DFT results

[r2SCAN+rVV10] bare Au(111) surface, etch step CF4(g) → CF3 (on 1 Au) + F (on 3 Au) (CF4 breaking its C-F bond), A = 1.16 nm² per surface cell: Bader charge of the reacting Au atom at the transition state = 0.12 e, Bader charge of the reacting C atom at the transition state = 2.10 e, Bader charge of the reacting F atom at the transition state = -0.65 e